Calculated properties

| crystal | space group | method | remark | theoretical least direct gap [eV] | theoretical band gap with spin-orbit coupling [eV] | theoretical least direct gap with spin-orbit coupling [eV] |
|---|---|---|---|---|---|---|
| PmPrTl₂S₄ | P2/m, No. 10 | hybrid DFT (HSE06) | 4f levels left out | 2.24 | 2.10 | 2.23 |
| BaTeO4 | P21/c | hybrid DFT (HSE06) | - | 4.23 | 4.23 | 4.23 |